H2 on Si-terminated IrSi(011) (cell axes b < a < c) pre-covered with 12.7 H/nm² (1.57 nm² surface supercell) was studied in rev-vdW-DF2, where its H–H bond length in the adsorbate equals 0.75 angstrom.
Within rev-vdW-DF2, H2 adsorbed on Al-terminated RuAl(100) precovered with 7.4 CH3 per nm² (1.07 nm² cell) (remark: a stray imaginary mode, so a lower structure may lie near) is found to have a H–H bond length in the adsorbate of 0.75 angstrom.
Within rev-vdW-DF2, H2 adsorbed on Ir(211) precovered with 9.1 H per nm² (1.09 nm² cell) is found to have a H–H bond length in the adsorbate of 0.75 angstrom.